Simulation summary

compound; theory; Cu z-coordinate relative to the top atoms of the clean slab (positive towards vacuum) [Å]; off-site displacement of Cu [Å]; nearest-neighbor Cu–Ti distance [Å]; nearest-neighbor Cu–Si distance [Å]; Bader net atomic charge Q(Cu) [e]; maximum displacement of the host atoms [Å]
Cu_Si in Ti5Si3(0001) (Si/Ti-terminated, site depth 5.1 Å); rev-vdW-DF2; -5.11; 0.03; 2.58; 2.92; -1.35; 0.06